Bi₂SnBa₂ [Immm] / PBEsol / lowest zone-centre optic mode frequency (negative when imaginary) 36.58 cm-1
AlGa₄Sb₅ [I4̄] / PET-OMAD-S (machine-learned potential) / lowest zone-centre optic mode frequency (negative when imaginary) 64.41 cm-1
MnFe7 [I4/mmm] / MEAM (force field) / lowest zone-centre optic mode frequency (negative when imaginary) 148.6 cm-1
Cr₅Mo₄ [I4/mmm] / SevenNet-0 (machine-learned potential) / lowest zone-centre optic mode frequency (negative when imaginary) 92.96 cm-1
NbTiSc₂Ge₂ [P4̄m2] / PBEsol / lowest zone-centre optic mode frequency (negative when imaginary) 123.1 cm-1
Ru₅Mo₃ [P6̄m2] / PET-MAD-S 1.6 (machine-learned potential) / lowest zone-centre optic mode frequency (negative when imaginary) 35.74 cm-1
Cu₄AuY₅ [P4/mmm] / MACE-MPA-0 (machine-learned potential) / lowest zone-centre optic mode frequency (negative when imaginary) 38.88 cm-1
CuBaSe₂ [P4/nmm] / PBEsol / lowest zone-centre optic mode frequency (negative when imaginary) 41.89 cm-1
Sn₃Rh₂RuMg₃ [P6̄2m] / PBEsol / lowest zone-centre optic mode frequency (negative when imaginary) 93.60 cm-1
GaIrZr₄ [I422] / PET-OMAD-S (machine-learned potential) / lowest zone-centre optic mode frequency (negative when imaginary) 73.29 cm-1
Cs4CrTe4 [I-42m] / PBEsol / lowest zone-centre optic mode frequency (negative when imaginary) 28.77 cm-1
ScAgSnS3 [Cmcm] / MACE-MPA-0 (machine-learned potential) / lowest zone-centre optic mode frequency (negative when imaginary) -32.05 cm-1
Pd2Au3CuSn6 [C2/m] / PBEsol / lowest zone-centre optic mode frequency (negative when imaginary) 34.14 cm-1
PdNi2B [Cmcm] / PBEsol / lowest zone-centre optic mode frequency (negative when imaginary) 120.7 cm-1
Mn3Fe2Co2 [R-3m] / MEAM (force field) / lowest zone-centre optic mode frequency (negative when imaginary) 46.87 cm-1
Nb₂Ta₉ [C2/m] / PBEsol / lowest zone-centre optic mode frequency (negative when imaginary) 64.14 cm-1
Ca2ZrO4 [Pbam] / MACE-MPA-0 (machine-learned potential) / lowest zone-centre optic mode frequency (negative when imaginary) 88.20 cm-1
Mg2Hf2Pt3 [R-3m] / MACE-MPA-0 (machine-learned potential) / lowest zone-centre optic mode frequency (negative when imaginary) 67.63 cm-1
SrZn3 [Pmmn] / PET-OMAD-S (machine-learned potential) / lowest zone-centre optic mode frequency (negative when imaginary) 80.73 cm-1
Hf2ZrSnS8 [C2/m] / PET-MAD-S 1.6+D3(BJ) (machine-learned potential) / lowest zone-centre optic mode frequency (negative when imaginary) 43.74 cm-1
SnScSr [P4/nmm] / PBEsol / lowest zone-centre optic mode frequency (negative when imaginary) 77.67 cm-1
AlCo₃Mn₂ [Cmmm] / MACE-MPA-0 (machine-learned potential) / lowest zone-centre optic mode frequency (negative when imaginary) 127.5 cm-1
Pb2HgF6 [Immm] / PBEsol / lowest zone-centre optic mode frequency (negative when imaginary) 55.10 cm-1
InMnGaF6 [P312] / PET-OMat-S (machine-learned potential) / lowest zone-centre optic mode frequency (negative when imaginary) 54.34 cm-1